| formula | symmetry | system | theory | remark | result | expt. |
|---|---|---|---|---|---|---|
| rhombohedral PtRh | R-3m | -0.8% biaxial strain in the (0001) plane | r2SCAN meta-GGA | - | volume 14.4 Å3/atom | - |
| Laves phase Bi2Cs | - | - | r2SCAN+rVV10 | doubtful: the k-mesh, or the interpolation on it, may be too coarse | DOS near EF (about ±0.2 eV) 0.707 states/eV per atom | - |
| orthorhombic ordered Hf0.6Zr0.2Ti0.2N | Imm2 | - | SevenNet-l3i5 (machine-learned potential) | - | lowest ω_opt(Γ) (< 0 if imaginary) 93.59 cm^-1 | - |
| RbVMnO6 | Imma | - | DFT-LDA | - | total magnetic moment per atom 0.11 μB/atom | - |
| LaAlO3 | Imma | +1% uniaxial strain along [001] | DFT (PBEsol) | - | a-axis length 5.334 Å; cell length b 7.511 Å; unit-cell edge length c 5.416 Å; density 6.547 g/cc; mean nearest-neighbour distance 2.013 Å; shortest La–X distance (X in the first shell) 2.458 Å | unstrained LaAlO3 (perovskite, R-3c): density = 6.532 g/cm³ (from unit-cell volume) |
| tetragonal MgO6Sr2W | - | -0.5% uniaxial strain along [001] | DFT (PBE) | doubtful | electron effective mass 1.24 m_e | - |
| InS | - | 2D form | MACE-MPA-0 (machine-learned potential) | without LO-TO splitting | highest Γ-point phonon frequency 280 cm^-1 | - |
| orthorhombic ordered AlP0.25As0.75 | Pmm2 | - | GFN1-xTB (tight binding) | - | isotropic shear modulus μ (Hill approximation) 30.49 GPa; Hill Young's modulus EH 79.58 GPa; VRH Poisson's ratio 0.305; empirical-model Hv 4.603 GPa; polycrystalline longitudinal sound velocity 5.571 km s⁻¹; polycrystalline shear wave velocity 2.950 km s⁻¹ | - |